First-principles data

monoclinic Rb<sub>2</sub>Pb<sub>2</sub>STe<sub>2</sub> (C2/m) by PBEsol (remark: doubtful) → CBM effective mass 0.63 m₀
trigonal Cs<sub>3</sub>ClI<sub>2</sub> (P-3m1) by r2SCAN → CBM effective mass 0.38 m₀
Ca4Mg4SeSTe6 (Pm) by r²SCAN+D3(BJ) → CBM effective mass 0.27 m₀
orthorhombic ZnSnO<sub>3</sub> (Amm2) by PBEsol → CBM effective mass 0.23 m₀
Cu2CdTiS2Se2 (C2) by r2SCAN → CBM effective mass 0.87 m₀
monoclinic MgCd<sub>3</sub>S<sub>2</sub>Se<sub>2</sub> (Pm) by r2SCAN → CBM effective mass 0.16 m₀
rhombohedral RbIrSe<sub>2</sub> (R-3m) by GAM → CBM effective mass 0.31 m₀
tetragonal Au<sub>2</sub>AlGaS<sub>4</sub> (I-4) by AM05 → CBM effective mass 0.09 m₀
cubic Ba<sub>2</sub>ZrMnO<sub>6</sub> (Fm-3m) by r2SCAN (remark: not the ground state; doubtful) → CBM effective mass 0.50 m₀
monoclinic Ag<sub>2</sub>In<sub>2</sub>SeTe<sub>3</sub> (C2) by HSEsol → CBM effective mass 0.08 m₀
ScInN2 (P3m1) by LAK → CBM effective mass 0.23 m₀
PbHg3S2Te2 (Amm2) by r2SCAN → CBM effective mass 0.25 m₀
AlGa3P2Sb2 (C2) by PBEsol → CBM effective mass 0.15 m₀
monoclinic Cd<sub>2</sub>Ge<sub>2</sub>PAs<sub>3</sub> (C2) by r2SCAN → CBM effective mass 0.04 m₀
trigonal Al<sub>3</sub>As<sub>2</sub>Sb (P31m) by r2SCAN → CBM effective mass 0.15 m₀
monoclinic BaSrAsSbO<sub>6</sub> (Cm) by r2SCAN (remark: doubtful) → CBM effective mass 0.41 m₀